DFT results

formula  case  functional  remark  result
amorphous gallium zinc oxide with an atomic Ga:Zn ratio of 5:1  Ga atom (bonded to 4 O; to 5 O without the defect; 3.84 Å from the defect) at an O vacancy (charge +2; the missing O was bonded to 3 Ga; nearest metals Ga at 2.0 Å, Ga at 2.2 Å, Ga at 2.2 Å, Ga at 3.1 Å and Ga at 3.6 Å)  DFT-r2SCAN  such values missed their lab check; a learned potential made the glass  quadrupole coupling C_Q of ⁷¹Ga 33.5 MHz; field-gradient asymmetry η 0.52
amorphous phase of In-Ga-Zn-O with 2:3:1 cation stoichiometry  Ga atom (bonded to 4 O at 1.84 to 1.87 Å), defect-free, quenched sample 4  DFT-r2SCAN  such values missed their lab check; a learned potential made the glass  quadrupole coupling C_Q of ⁷¹Ga 7.9 MHz; field-gradient asymmetry η 0.39
amorphous indium gallium oxide with an atomic In:Ga ratio of 2:1  Ga atom (neighbours O at 1.95, 1.98, 1.99, 1.99 and 2.01 Å; H at 1.75 Å; nearest metal In at 2.97 Å; 1.75 Å from the defect) at an O vacancy holding one H (charge -1; as H on metal; the missing O was bonded to 2 In and 1 Ga; nearest metals Ga at 1.5 Å, In at 2.0 Å, In at 2.6 Å, In at 3.2 Å and Ga at 3.2 Å)  LAK on r2SCAN geometries  such values missed their lab check; a learned potential made the glass; it may ionize in a larger cell; metals trap two of the electrons, and in HSE06 such forms are almost never as stable as charge +1  quadrupole coupling C_Q of ⁷¹Ga 7.9 MHz; field-gradient asymmetry η 0.54
amorphous indium gallium oxide with an atomic In:Ga ratio of 1:2  Ga atom (bonded to 5 O; 3.10 Å from the defect) at interstitial H (charge +1; as a hydroxyl; nearest metals Ga at 2.3 Å, In at 2.7 Å, Ga at 3.1 Å, In at 3.3 Å and Ga at 3.3 Å)  LAK on r2SCAN geometries  such values missed their lab check; a learned potential made the glass  quadrupole coupling C_Q of ⁷¹Ga -21.8 MHz